{"compound": "clean (100) surface of tungsten", "system": "one impact of a neutral 15 eV He atom, incidence ⊥ surface, two top-layer W atoms 1.86 and 1.99 Å off the incident axis, slab T = 0 K, depth from the top host atom (+ below, − above)", "method": "r²SCAN molecular dynamics", "remark": "one trajectory, not a mean", "kinetic energy of the projectile (at 0.5 fs) [eV]": 14.93, "kinetic energy of the projectile (at 2.9 fs) [eV]": 14.77, "kinetic energy of the projectile (at 5.4 fs) [eV]": 14.39, "kinetic energy of the projectile (at 7.8 fs) [eV]": 13.60, "kinetic energy of the projectile (at 10.4 fs) [eV]": 12.01, "kinetic energy of the projectile (at 13.3 fs) [eV]": 9.47}
{"compound": "the reaction SiHF3* → SiF3* + H* on Ru/Si-terminated CsCl-type RuSi(110)", "method": "optB88-vdW//rev-vdW-DF2", "remark": "the same calculation in rev-vdW-DF2 missed its lab check; a pose with a barely broken bond is lower; the path may rise further; it probably has a faster way to split; only an estimate, as no saddle converged", "activation barrier from the adsorbed reactant [eV]": 0.04}
{"compound": "adsorbate-free Ir(111)", "system": "surface Ir atom (bonded to 9 Ir, and to As of the adsorbate; 0.1 Å above the adsorbate-free surface's top heavy atom) beside intact adsorbed AsH3, adsorbate coverage of 0.98 per nm²", "method": "r²SCAN+rVV10", "remark": "at best metastable, as a reacted form is lower", "shortest bond length Ir-Ir [Å]": 2.74, "longest bond length Ir-Ir [Å]": 2.75, "bond length Ir-As (to the adsorbate) [Å]": 2.37}
{"compound": "the reactant complex of the gas-phase ligand exchange VCl4 + Al(CH3)3 → V(CH3)Cl3 + Al(CH3)2Cl", "system": "doublet", "method": "ωB97X-D3(BJ)", "entropy at 298 K and 1 bar relative to the separated reactants [J/(mol K)]": -152.1, "total Hirshfeld charge on the first reactant's atoms [e]": 0.22, "net spin population on the first reactant's atoms": 1.00}